* La2MnCoSiGe in Pmm2, 1 + 1 superlattice: SevenNet-l3i5 (machine-learned potential) formation energy per atom -0.58 eV atom⁻¹
* WSe2 (tungsten diselenide), two-dimensional (2D) nanosheet: LDA formation energy per atom -0.57 eV atom⁻¹